Calculated properties

Crystal & Case & Functional & Remark & Result \\
\hline
Ta(HF)(NH)F$_4$ adsorbed on the nitrogen-terminated (10$\bar{1}$1) face of epsilon-phase TaN & - & rev-vdW-DF2 & a bond is so stretched that an adsorbate may be little more than its pieces; some starts fell apart, so it may be short-lived & net charge of the adsorbed species by Bader analysis -1.13 e; ΔΦ (after minus before adsorption) at one adsorbate per 1.12 nm² 0.59 eV; highest adsorbate normal-mode frequency (harmonic approximation) 3638 cm⁻¹ \\
rhombohedral aluminium trifluoride & Cl replacing F (ClF) & HSE06 & - & emission bandwidth at 300 K for electron capture by a center of charge +1 0.85 eV \\
aqueous cleavage of the B-N bond of B(OH)2-NHBH2 (a cluster model of boron nitride) by water & 3 further explicit waters, in pure water, associative path & ωB97M-V/C-PCM//B3LYP-D4 & this method missed its lab check; the change with temperature is unreliable; a lower path may exist & log10 of the Eyring rate constant per bond (s⁻¹) in pure water at 80 °C -6.7; log10 of the Eyring rate constant per bond (s⁻¹) in pure water at 160 °C -4.6 \\
gas-phase proton-transfer reaction SiH$_2$Cl$_2$ + N$_2$H$_4$ → SiHCl$_2$NHNH$_2$ + H$_2$ & - & r2SCAN-D4//ωB97X-D3(BJ) & - & reaction enthalpy ΔH$_r$ (298 K) -69.1 kJ mol⁻¹ \\
clean m-HfO$_2$(001) & etch step PF3(g) → F (on 2 Hf) + PF2 (on 1 Hf and 1 O) (PF3 breaking its P-F bond), 1.06 nm² cell & r2SCAN+rVV10 & the surface is metastable, as it has a lower form & interatomic F-P distance in the activated complex (bond cleaved by the reaction) 1.86 Å; lower bound on the magnitude of the transition-state imaginary frequency 71 cm⁻¹ \\
HI on the Al/Ni-terminated (110) surface of NiAl at an initial O coverage of 10.7 atoms nm⁻² & 0.94 nm² cell & rev-vdW-DF2 & this method missed its lab check on clean surfaces; the surface itself rearranges; an adsorbed state may be short-lived; it binds differently on the clean surface & ΔE$_{ads}$ relative to the clean surface (positive = weaker adsorption) -0.01 eV \\
the gas-phase reaction SiCl3N(CH3)2 → SiCl3N(CH2)(CH3) + H & - & RPBE//PBE0-D3(BJ) & not checked against measurements & heat of reaction, ΔH, at 298 K 363.4 kJ mol⁻¹ \\
gaseous W(NtBu)2 & name: bis(tert-butylimido)tungsten & binary-encounter-Bethe (BEB) theory on Hartree-Fock orbitals with an ωB97M-V threshold & not checked against measurements; Hartree-Fock's electronic state may differ from DFT's; spin-contaminated & total electron-impact ionization cross section at 50 eV 28.8 Å²; total electron-impact ionization cross section at 70 eV 30.4 Å²; total electron-impact ionization cross section at 100 eV 29.5 Å²; total electron-impact ionization cross section at 200 eV 23.4 Å²; total electron-impact ionization cross section at 500 eV 13.7 Å²; total electron-impact ionization cross section at 1000 eV 8.30 Å² \\